crystal  space group  case  method  bulk resistivity at room temperature [μΩ cm]  measured
NaIn2  Fd-3m  -  DFT (r2SCAN)  33.1  -
rock-salt HfC  Fm-3m  -3% uniaxial strain along [001]  DFT (PBEsol)  12.2  unstrained HfC (rock salt, Fm-3m): resistivity 45 μΩ cm
trinickel carbide  P6322, hexagonal  -  DFT (PBEsol)  15.4  -
1T-lithium titanium disulfide  P-3m1, trigonal  -  DFT (PBEsol)  77.2  -